Formula; Symmetry; Case; Theory; Remark; Result
Fe4Pd4B; I4/mmm; -; r²SCAN; -; "density 9.18 g/cm3; formation energy ΔE_cp relative to the most competing phases 182 meV per atom; cohesion energy 4.58 eV atom⁻¹; electronic density of states at the Fermi level N(E_F) 0.58 per eV per atom"
K4BaSrO4; P-3m1; -; r²SCAN; -; V/N 20.7 Å^3/atom
Zr2Co2Ga3Al7; Cmm2; (001) facet; r²SCAN; -; "E_ad of H using r²SCAN -0.09 eV; E_ad of N using r²SCAN -1.80 eV; r²SCAN adsorption energy difference ΔE_H* − ΔE_N* 1.71 eV"
Cs16TlAg8Bi7Cl48; Fm-3m; (111) facet; r²SCAN; may be polar; γ_surf 0.27 J m-2